## GdTiTaO6 [Pna21]
r²SCAN+U results
K$_0$: 191 GPa

## orthorhombic Ca$_4$GaSn$_3$ [Pmm2, orthorhombic]
DFT-r2SCAN results
volume: 29 Å^3/atom

## ZnFe2S3 [Cmc21]
DFT-r2SCAN results
ΔH$_f$: -0.6 eV per atom

## Ga4Sb3As [I-42m]
DFT-r2SCAN results
ΔH$_f$: -0.3 eV per atom

## cubic ScMgRuSb [F-43m, cubic]
DFT-r2SCAN results
volume: 18 Å^3/atom

## rhombohedral ScInN$_2$ [R-3m, rhombohedral]
r²SCAN+rVV10 results
calculated bandgap: 2.2 eV

## tetragonal magnesium cobaltite (MgCo$_2$O$_4$) [P4$_1$22, tetragonal]
DFT-r2SCAN results
remark: without scattering by spins
lattice thermal conductivity along the a axis at 300 K from the Boltzmann transport equation with r2SCAN: 31.25 W m-1 K-1
lattice thermal cond. κ$_{latt}$ ∥ b (T = 300 K, r2SCAN, Boltzmann eq.): 31.25 W m-1 K-1
lattice contribution to the c-axis thermal conductivity at 300 K from Boltzmann transport theory at the r2SCAN level: 34.58 W m-1 K-1
isotropic average of the lattice thermal conductivity tensor at 300 K without isotopic disorder (phonon Boltzmann equation, r2SCAN meta-GGA): 32.57 W m-1 K-1
max. principal κ$_L$ (300 K, BTE, r2SCAN): 34.58 W m-1 K-1

## monoclinic RbSbAs [C2/m, monoclinic], temperature: 300
Boltzmann equation in PET-MAD, on a structure that the potential relaxed and DFT didn't results
MLIP-BTE ⟨κ$_{lat}$⟩ at 300 K: 1.10 W m-1 K-1
κ$_L$ along the highest-κ$_L$ direction (BTE, MLIP, 300 K): 1.99 W m-1 K-1
smallest principal value of the MLIP-based BTE lattice thermal conductivity tensor at 300 K: 0.63 W m-1 K-1
κ$_L$ anisotropy (max/min) at 300 K from the phonon BTE with an ML potential: 3.16
directionally averaged lattice thermal conductivity κ$_L$ of the isotopically pure crystal at 300 K from the phonon BTE with an ML potential: 1.10 W m-1 K-1
mean relative phonon linewidth at 300 K (BTE, machine-learning potential): 2.40 %

## Nb2CuAl5 [P4/mmm]
DFT-r2SCAN results
mass density: 5.12 g/cm^3
energy above the lowest-energy combination of other phases: 157 meV/atom
cohesive energy: 4.64 eV per atom
total density of states (TDOS) at E$_F$: 0.60 per eV per atom

## LiGa2Al [P4/mmm], (201) surface
DFT-r2SCAN results
vacuum work function: 3.8 eV

## orthorhombic Cu$_5$Te$_4$ [Pmm2, orthorhombic]
DFT-r2SCAN results
ΔH$_f$: -0.1 eV per atom

## Ca2(O2)F2 [C2/m], (001) surface
r²SCAN+rVV10 results
surface energy per unit area: 0.6 J m-2

## trigonal ScBeB$_2$ [P-3m1, trigonal]
DFT-r2SCAN results
magnetic moment: 0.0 μB per atom

## cubic barium diiodide (BaI$_2$) [Fm-3m, cubic]
DFT-HSE06 results
calculated lowest direct bandgap: 4.51 eV

## rhombohedral BiPo$_5$Te$_4$ [R-3m, rhombohedral]
r²SCAN+rVV10 results
mass density: 8.47 g/cm^3
cohesive energy: 2.51 eV per atom
total density of states (TDOS) at E$_F$: 0.537 per eV per atom

## Ti6W3Hg [R3m]
r²SCAN+rVV10 results
remark: the magnetic order is undecided
magnetic moment: 0.0 μB per atom

## rhombohedral Ti$_3$CdC$_2$ [R3m, rhombohedral]
DFT-r2SCAN results
magnetic moment: 0.0 μB per atom

## tetragonal Pt$_2$AlSi$_3$ (201) surface [P-4m2, tetragonal]
DFT-r2SCAN results
surface energy per unit area: 1.3 J m-2

## orthorhombic VW (001) surface [Cmmm, orthorhombic]
DFT-PBEsol results
surface energy per unit area: 3.2 J m-2

## trigonal ZnAlAsSe [P3m1, trigonal]
r²SCAN+rVV10 results
mass density: 4.52 g/cm^3
energy above the lowest-energy combination of other phases: 12 meV/atom
cohesive energy: 3.50 eV per atom

## orthorhombic Li$_2$B (041) surface [Cmcm, orthorhombic]
r²SCAN+rVV10 results
surface energy per unit area: 0.7 J m-2

## monoclinic Sr$_2$HfZrSe$_2$S$_4$ [P2$_1$/c, monoclinic]
r²SCANh, of the electrons alone, at long wavelengths results
optical birefringence: 0.175
index of refraction: 2.754

## AlTiBO5 [Pnma], temperature: 300
Boltzmann equation in PET-MAD, on a structure that the potential relaxed and DFT didn't results
relative coherence contribution to the lattice thermal conductivity at 300 K (BTE, machine-learned potential): 21.00 %
relative contribution of four-phonon processes to the scattering of heat-carrying modes at 300 K, from the Boltzmann transport equation with a machine-learned potential: 9.0 %
Λ at κ$_{cum}$/κ$_L$ = 0.5 (MLP-based phonon BTE, 300 K): 3.8 nm
lattice thermal conductivity along the a axis at 300 K from the Boltzmann transport equation with a machine learning interatomic potential: 2.32 W m-1 K-1
phononic thermal conductivity κ$_{ph}$ parallel to the crystallographic b axis at 300 K from the BTE with a machine learning potential (MLP): 5.75 W m-1 K-1
phonon thermal conductivity along the c axis at 300 K from the BTE with an ML potential: 1.77 W m-1 K-1

## rhombohedral Ge$_3$Si [R-3, rhombohedral]
r²SCANh results
ΔH$_f$: 0.2 eV per atom